Computed values

- SrAg4Hg [P-6m2, #187]: PET-OMat-S (machine-learned potential) highest zone-center phonon frequency of the computed cell 174.1 cm-1
- iron dicarbide [Cmmm, #65], at the lattice parameters of FeB2: r²SCAN (remark: doubtful) highest zone-center phonon frequency of the computed cell 1371 cm-1
- tetragonal SrSnO3 [I4/mcm]: PBEsol+U+D3(BJ)-ATM highest zone-center phonon frequency of the computed cell 759.5 cm-1
- MoFe3Si2 [P4/mmm, #123]: PET-OMat-S (machine-learned potential) highest zone-center phonon frequency of the computed cell 432.4 cm-1
- In2GaAlP2As2 [Cm, #8]: PBEsol highest zone-center phonon frequency of the computed cell 414.6 cm-1, ΔE_mix vs. Cm In3AlP2As2 and Cm Ga3AlP2As2 20.06 meV/atom
- Mg8SeSTe6 [Pm, #6]: HSE06 highest zone-center phonon frequency of the computed cell 312.5 cm-1, ΔE_mix vs. Pmn21 Mg4STe3 and Pmn21 Mg4SeTe3 0.787 meV/atom
- TiIr4 [I4/m, #87]: PET-OMat-S (machine-learned potential) highest zone-center phonon frequency of the computed cell 248.8 cm-1
- LiCu2VSe2S2 [P2, #3]: PBEsol highest zone-center phonon frequency of the computed cell 464.9 cm-1, ΔE_mix vs. P-42m LiCu2VSe4 and P-42m LiCu2VS4 -2.831 meV/atom, Hill-averaged shear modulus GH 12.58 GPa, isotropic Young's modulus in the Voigt–Reuss–Hill (VRH) scheme 32.62 GPa, Poisson's ratio νH in the Hill approximation 0.296, polycrystalline longitudinal sound velocity 3.345 km/s
- chalcopyrite AgAlS2 [I-42d]: PBEsol+D3(BJ) highest zone-center phonon frequency of the computed cell 453.3 cm-1
- Au2CdSiTe4 [I-42m]: optB88-vdW highest zone-center phonon frequency of the computed cell 310.3 cm-1
- ZrScPd4Zn6 [I4mm, #107]: PET-MAD-S 1.6 (machine-learned potential) highest zone-center phonon frequency of the computed cell 240.7 cm-1, ΔE_mix vs. P4mm ScPd2Zn3 and P4mm ZrPd2Zn3 8.701 meV/atom
- BaSr2W2O9 [R3m, #160]: PBEsol highest zone-center phonon frequency of the computed cell 881.1 cm-1
- RhB [I4/mmm]: PET-OMat-S (machine-learned potential) highest zone-center phonon frequency of the computed cell 745.8 cm-1
- RbCsK3F5 [Cm, #8]: PBEsol highest zone-center phonon frequency of the computed cell 248.4 cm-1, ΔE_mix vs. C2/m RbK4F5 and C2/m RbCs4F5 12.18 meV/atom
- Al2B4AsP3Sb2 [Cm, #8]: HSE06 highest zone-center phonon frequency of the computed cell 720.2 cm-1, ΔE_mix vs. P3m1 AlB2P2Sb and P3m1 AlB2As2Sb -24.87 meV/atom
- MgY2In [Immm]: PET-OMat-S (machine-learned potential) highest zone-center phonon frequency of the computed cell 217.5 cm-1
- MgCdSn2P2As2 [P1, #1]: HSE06 highest zone-center phonon frequency of the computed cell 354.7 cm-1, ΔE_mix vs. Cc MgSnPAs and Cc CdSnPAs -0.553 meV/atom
- GdRh2In [I4/mmm, #139]: PET-OMat-S (machine-learned potential) highest zone-center phonon frequency of the computed cell 162.9 cm-1
- KNaCd2As2 [P4mm, #99]: PET-OMat-S (machine-learned potential) highest zone-center phonon frequency of the computed cell 164.2 cm-1
- CoAgTe4 [P2/m, #10]: SevenNet-0 (machine-learned potential) highest zone-center phonon frequency of the computed cell 189.8 cm-1
- MgGeSbAsO8 [Cm, #8]: r²SCAN highest zone-center phonon frequency of the computed cell 926.4 cm-1, ΔE_mix vs. C2/m MgGeSb2O8 and C2/m MgGeAs2O8 17.80 meV/atom
- monteponite (cadmium(II) oxide): r²SCAN+D3(BJ) highest zone-center phonon frequency of the computed cell 466.9 cm-1
- CdZn2SeTe2 [Imm2, #44]: PBEsol highest zone-center phonon frequency of the computed cell 196.7 cm-1
- Na2AlInH8 [Amm2]: r²SCAN+D3(BJ)-ATM highest zone-center phonon frequency of the computed cell 1846 cm-1, ΔE_mix vs. Cmcm NaInH4 and Cmcm NaAlH4 2.378 meV/atom